Simulation summary

formula & space group & case & method & remark & formation energy [eV] \\
\hline
greenockite (cadmium sulfide) & - & neutral vacant sulfur site (VS), S-rich & r2SCAN+rVV10 & - & 2.98 \\
ordered Hf$_{0.5}$Zr$_{0.5}$O$_2$ & P$\bar{4}$m2, no. 115 & neutral vacant zirconium site (VZr), Zr-rich & DFT (r2SCAN) & - & 15.03 \\
gallium aluminum oxide Ga$_2$Al$_4$O$_9$ & P$\bar{3}$c1, no. 165 & neutral vacant aluminum site (VAl), site 4d at 1/3 2/3 0.31, Al-rich & DFT (r2SCAN) & - & 12.93 \\
tin disulfide & Fd$\bar{3}$m, no. 227 & neutral vacant tin site (VSn), Sn-rich & DFT (r2SCAN) & - & 3.74 \\
lanthanum molybdenum oxide La$_2$MoO$_6$ & I4$_1$/acd, no. 142 & neutral vacant molybdenum site (VMo), Mo-rich & DFT (r2SCAN) & - & 10.99 \\
Ca2CrSbO6 & P21/c & neutral Cr vacancy, Cr-rich & r2SCAN+U & - & 8.38 \\
niobium cobalt phosphide NbCoP & Pnma, no. 62 & neutral vacant phosphorus site (VP), P-rich & DFT (r2SCAN) & - & 3.72 \\
calcium indium nitride Ca$_2$InN & Cmcm, no. 63 & neutral vacant nitrogen site (VN), N-rich & DFT (r2SCAN) & - & 1.67 \\
diindium pentatelluride(I) & - & neutral vacant tellurium site (VTe), site 4a at 0.49 0.27 0.74, Te-rich & r2SCAN+rVV10 & - & 0.97 \\
BaGe2O5 & Cmce & neutral O vacancy, site 8f at 0 -0.01 0.24, O-rich & DFT (r2SCAN) & - & 3.15 \\
ordered CdGe$_{0.5}$Si$_{0.5}$P$_2$ & I$\bar{4}$, no. 82 & neutral vacant silicon site (VSi), Si-rich & DFT (r2SCAN) & ends as P on Si's site beside a vacancy of P & 2.30 \\
barium calcium ruthenium oxide Ba$_3$CaRu$_2$O$_9$ & P$\bar{3}$m1, no. 164 & neutral vacant barium site (VBa), site 2d at 1/3 2/3 0.33, Ba-rich & DFT (r2SCAN) & - & 8.36 \\
indium telluride In$_3$Te$_4$ & R$\bar{3}$m, no. 166 & neutral vacant indium site (VIn), site 3a at 0 0 0, In-rich & r2SCAN+rVV10 & - & 1.02 \\
ordered LiTa$_{0.75}$Nb$_{0.25}$O$_3$ & R3, no. 146 & neutral vacant tantalum site (VTa), site 3a at 0 0 0.89, Ta-rich & DFT (r2SCAN) & - & 14.92 \\
ordered Ge$_{0.75}$Si$_{0.25}$ & P$\bar{4}$m2, no. 115 & neutral vacant germanium site (VGe), site 1a at 0 0 0, Ge-rich & DFT (r2SCAN) & - & 3.16 \\
pentlandite-type Co$_8$PdS$_8$ & - & neutral vacant cobalt site (VCo), Co-rich & DFT (r2SCAN) & - & 0.73 \\
zinc sulfide polytype 54R & - & neutral vacant sulfur site (VS), site 3a at 0 0 0.8, S-rich & DFT (r2SCAN) & - & 3.99 \\
yttrium rhodium boride YRh$_3$B$_2$ & P6/mmm, no. 191 & neutral vacant boron site (VB), B-rich & DFT (r2SCAN) & - & 0.76 \\
C15 Al$_2$Sc & Fd$\bar{3}$m, no. 227 & neutral vacant scandium site (VSc), Sc-rich & DFT (r2SCAN) & - & 2.81 \\
tetragonal perovskite lead titanate & - & neutral vacant oxygen site (VO), site 2c at 0.5 0 0.35, O-rich & DFT (r2SCAN) & - & 5.28 \\
AgBSe2 & I-42d & neutral Se vacancy, Se-rich & DFT (r2SCAN) & ends as Ag on Se's site beside a vacancy of Ag & 2.12 \\
Nb3B3C & Cmcm & neutral B vacancy, site 4c at 0 0.48 0.25, B-rich & DFT (r2SCAN) & - & 1.08 \\
iridium monoboride & Cmcm, no. 63 & neutral vacant iridium site (VIr), Ir-rich & DFT (r2SCAN) & - & 3.02 \\
titanium osmium silicide TiOsSi & Ima2, no. 46 & neutral vacant osmium site (VOs), site 4a at 0 0 0.33, Os-rich & DFT (r2SCAN) & Another defect let the crystal relax to a form that is 3 meV per atom lower, so the crystal may be unstable, though in a metal so small a gain may come from the sampling of k-points & 1.86 \\
chromium vanadium molybdenum oxide CrVMoO$_7$ & P$\bar{1}$, no. 2 & neutral vacant oxygen site (Va$_{O}$), site 2i at 0.21 0.05 0.6, O-rich & r2SCAN+U & - & 3.84 \\
B$_3$O$_9$ScSr$_3$ & R$\bar{3}$, no. 148 & neutral vacant scandium site (VSc), site 3b at 0 0 0.5, Sc-rich & DFT (r2SCAN) & - & 13.61 \\
titanium selenide Ti$_5$Se$_8$ & C2/m, no. 12 & neutral vacant titanium site (VTi), site 2a at 0 0 0, Ti-rich & DFT (r2SCAN) & - & 2.11 \\
V-Pd compound VPd$_2$ & Immm, no. 71 & neutral vacant palladium site (Va$_{Pd}$), Pd-rich & DFT (r2SCAN) & - & 2.02 \\
bismuth indium sulfide BiInS & C2/m, no. 12 & neutral vacant bismuth site (VBi), Bi-rich & r2SCAN+rVV10 & - & 1.47 \\
manganese germanide Mn$_5$Ge$_3$ & P6$_3$/mcm, no. 193 & neutral vacant manganese site (VMn), site 4d at 1/3 2/3 0, Mn-rich & DFT (r2SCAN) & - & 0.75 \\
PdAsS & P213 & neutral Pd vacancy, Pd-rich & DFT (r2SCAN) & - & 1.75 \\
yttrium silicide Y$_5$Si$_4$ & Pnma, no. 62 & neutral vacant silicon site (VSi), site 8d at 0.14 0.04 0.97, Si-rich & DFT (r2SCAN) & - & 2.46 \\